Compound & Space group & Case & experiment & Functional & Remark & Result \\
\hline
HgCdC₄N₄S₄ & I-4, no. 82 & -3% uniaxial strain along [100] & - & LDA & - & E_strain 1.246 meV/atom; uniaxial stress (tension positive) -0.730 GPa \\
silicon diselenide (SiSe₂) & Ibam, no. 72 & at 8 GPa & SiSe2 (phase not stated) at ambient pressure: band gap 2.4 eV & QSGW & - & calculated energy gap 2.3 eV \\
lithium orthoniobate (Li₃NbO₄) & I4/mmm, no. 139 & - & - & LDA & doubtful: it includes the strain energy of another functional's geometry & E_form -2.7 eV atom⁻¹ \\
CaAsPN₄ & Cc, no. 9 & - & - & GGA-PBEsol & - & mean atomic volume 13 Å^3/atom \\